Computed values

## ThCr2Si2-type BaRu2As2(101) slab, 11.8 Å thick
PBEsol results
surface energy γ: 1.41 J m⁻²

## orthorhombic Si3Ge2Sn [Imm2, No. 44]
PW91 results
computed band-gap energy: 0.29 eV